Calculated properties

three-pulse thermal ALD process for CoSi with CoCl$_2$ first, Si$_2$Cl$_6$ second and H$_2$ third on Co- and Si-co-terminated CoSi(100), doses: 10 Pa for 2 s then 100 Pa for 10 s then 100 Pa for 10 s, with 5 s purges / a mean-field microkinetic model on rev-vdW-DF2 (worse than guessing on published processes) (remark: this model missed its lab check; growth from the precursor alone may be false; some by-products' volatility is assumed; no growth of CoSi; that may be false, as this functional puts deposition too far uphill; growth may be false, as a reactant would probably just condense) / net Co growth per cycle (100 °C) 0.00 atoms/nm² / net Si growth per cycle (100 °C) 0.00 atoms/nm²
thermal atomic layer deposition of CoSi$_2$ from CoCl$_2$, followed by SiH$_4$ and then H$_2$, on the Si-terminated CoSi$_2$(111) surface, doses: 10 Pa for 2 s then 100 Pa for 10 s then 100 Pa for 10 s, with 5 s purges / a mean-field microkinetic model on rev-vdW-DF2 (worse than guessing on published processes) (remark: this model missed its lab check; growth from the precursor alone may be false; some by-products' volatility is assumed; saturation is unsure, as dense layers rebuild the surface; self-limited growth, off the film's composition; growth may be false, as a reactant would probably just condense) / net Co growth per cycle (100 °C) 7.2 atoms/nm² / net Si growth per cycle (100 °C) 8.3 atoms/nm²